Computed values

At the MACE-MPA-0 (machine-learned potential) level, Cs2RuCl4Br2 (I4/mmm) shows a cell volume per atom of 35.1 Å³/atom.